Computed values

We ran HSE06 on Li substituting for Mg (LiMg) (site 1 of 2) in Mg2HfZrN4 in P2/m (1 in every 8 substituted) and found that its calculated widest gap near the Fermi level is 2.169 eV and its calculated gap between filled and empty levels is 0.000 eV.

We ran SevenNet-0 (machine-learned potential) on a (110)-oriented surface of Rb2IrO2F4 in C2/m (20.7 Å thick) and found that its surface energy is 0.23 J/m².

We ran r2SCAN on Sr substituting for La (SrLa) in LaIr2Zn2B in P4/mmm (1 in every 4 substituted) and found that its lattice constant a is 4.145 Å, its lattice constant c is 5.740 Å, its mean distance from the doped site to its 18 nearest neighbours is 3.312 Å and its change in volume per atom is 0.036 %.

We ran r2SCAN on a (100)-oriented surface of rutile CrO2 in P4_2/mnm (8.8 Å thick) and found that its surface energy is 1.32 J/m².

We ran WC on Ga substituting for Zn (GaZn) in Li2ZnSi in P-3m1 (1 in every 18 substituted) (remark: doubtful: it includes the strain energy of another functional's geometry) and found that its substitution energy is 0.15 eV.

We ran PBEsol on BaNi2Si in R-3m and found that its elastic constant C13 is 36.50 GPa, its elastic constant C33 is 121.5 GPa, its elastic constant C44 is 11.85 GPa, its Poisson's ratio (Hill average) is 0.336, its longitudinal speed of sound in a polycrystal is 4.347 km/s and its transverse speed of sound in a polycrystal is 2.163 km/s.

When InAlAsSb in P3m1 is calculated with PBE0, the volume is 28.7 Å³ per atom.

We ran optB88-vdW on ScAg5O9 in P1 (small pair separation) (remark: doubtful: it includes the strain energy of another functional's geometry) and found that its interaction energy of the pair (negative for attraction) is -0.219 eV.

We ran optPBE-vdW on Y2Co4Si3P in P4mm and found that its density of states within about 0.4 eV of the Fermi level is 0.639 states/eV per atom, its spin polarisation near the Fermi level is 7.09 % and its largest spin moment on one atom is 0.272 μB.

When a (101)-oriented surface of Ti4Ru5Si in P4/mmm (11.9 Å thick) is calculated with r2SCAN, the density of states within about 0.2 eV of the Fermi level is 0.378 states/eV per atom.

We ran r2SCAN on Pt2NiAgAl6 in P3m1 and found that its volume is 15.7 Å³ per atom.

We ran HSE06 on a neutral O interstitial (O_i) in Mo5RuAgAl in Pmm2 (periodic cell with 32 atoms) and found that its density of states within about 0.4 eV of the Fermi level is 0.422 states/eV per atom.

When a neutral Cr vacancy defect (VCr) (site 1 of 4) in Ta3Cr8Ga in P3m1 (periodic cell with 36 atoms) is calculated with r2SCAN+rVV10, the density of states within about 0.4 eV of the Fermi level is 0.767 states/eV per atom.

We ran HSE06 on Te substituting for S (TeS) (site 2 of 3) in Sr2SiS4 in P2_1/m (1 in every 16 substituted) and found that its lattice constant a is 6.668 Å, its lattice constant b is 6.691 Å, its lattice constant c is 8.331 Å, its mean distance from the doped site to its nearest neighbour is 2.473 Å and its change in volume per atom is 2.558 %.

We ran r2SCAN on CsAsF4 in C2 (remark: doubtful) and found that its hole mass (harmonic mean over directions) is 5.824 m_e.

We ran r2SCAN+D3(BJ)-ATM on a neutral F vacancy defect (VF) (site 1 of 3) in a sheet of MgSb2F8 (periodic cell with 33 atoms) (remark: doubtful) and found that its electron affinity is 2.69 eV.

We ran r2SCAN on P substituting for Si (PSi) in GeSiC in I-4m2 (1 in every 10 substituted) and found that its lattice constant a is 3.378 Å, its lattice constant c is 14.64 Å, its mean distance from the doped site to its 2 nearest neighbours is 1.927 Å and its change in volume per atom is -0.410 %.

When Fe substituting for Co in Nb2CoSi2 in C2/m (1 in 6) is calculated with PET-OMat-S (machine-learned potential), the substitution energy is 0.26 eV.

We ran r2SCAN on a thin (100)-oriented layer of BaMnCoP2 (around 8 angstroms thick, outermost manganese swapped out for nickel) (remark: doubtful) and found that its magnetic moment is 0.21 μB per atom.

We ran HSE06 on a (001)-oriented surface of Rb2SrSnTe4 in I-42m (8.0 Å thick) and found that its surface energy is 0.41 J/m².

We ran r2SCAN on Hg in P6_3/mmc and found that its lattice constant c is 10.96 Å.

When a (110)-oriented surface of Mn2PtPd in Pmmm (4.4 Å thick) is calculated with PBEsol+SOC (remark: not the ground state), the density of states within about 0.2 eV of the Fermi level is 0.455 states/eV per atom, the largest spin moment on one atom is 3.943 μB and the largest orbital moment on one atom, in size is 0.062 μB.

We ran PBEsol on Hf5Zr3Pt2Cu2 in Cm and found that its volume is 18.7 Å³ per atom.

We ran TPSS on Cs4Sn3PbBr12 in I4/m (remark: doubtful: it includes the strain energy of another functional's geometry) and found that its formation energy is -1.36 eV per atom.

We ran HSE06 on K3Ag3Sb2 in R-3m and found that its shear modulus (Hill average) is 9.25 GPa, its Young's modulus (Hill average) is 23.97 GPa, its elastic constant C11 is 34.67 GPa, its elastic constant C12 is 10.20 GPa, its elastic constant C13 is 12.27 GPa and its elastic constant C33 is 37.51 GPa.

When a neutral Ga vacancy defect (VGa) (site 2 of 3) in InGa3As4 in P3m1 (relative to the pure elements, supercell of 32 atoms) is calculated with LDA (remark: doubtful), the formation energy is 3.08 eV.

We ran PBEsol on Se substituting for Zn (SeZn) in stannite-type Cu2ZnSnS4 (1 in every 4 substituted) and found that its substitution energy is 3.13 eV.

When the (11-20) surface of CaLaPd4Ga2 in P-6m2 (6.5 Å film) is calculated with WC (remark: doubtful), the density of states within about 0.2 eV of the Fermi level is 0.616 states/eV per atom.

When Nb substituting for vanadium (Nb_V) (site 1 of 2) in V3Cr5 in Cmmm (1 in every 12 substituted) is calculated with PET-OMat-S (machine-learned potential), the substitution energy is 0.69 eV.

We ran r2SCAN on the (100) surface of Cu2SiSe3 in Imm2 (11.7 Å film) and found that its surface energy is 0.22 J/m².

When BaNiGe in Cmce is calculated with MACE-MPA-0 (machine-learned potential) (remark: without LO-TO splitting), the highest zone-center phonon is 295 cm⁻¹.

When Si substituting for C (SiC) (next to 3 Ta and 3 Ti) in Ti2TaAlC2 in P-3m1 (1 in every 16 substituted) is calculated with SOGGA11, the density of states within about 0.4 eV of the Fermi level is 0.361 states/eV per atom.